Compound, Symmetry, System, Functional, Nearest-neighbor distance averaged over all atoms [Å], Film thickness measured between the outermost atomic centers [Å], Closest atom–atom distance [Å]
tetragonal LaOCl, P4/nmm, "(100) surface, 4.1 Å film", PBE, 2.515, 3.201, 2.278
NiPd₂IrGe₂(010) surface, #11, 3.8 Å slab, PBE, 2.459, 2.222, 2.392
Al₄ZnCu(100) surface, #97, 9.3 Å slab, PBE, 2.523, 7.365, 2.463
EuGe2-type CaSi₂(11-20) surface, -, 5.8 Å slab, PBEsol, 2.643, 4.263, 2.343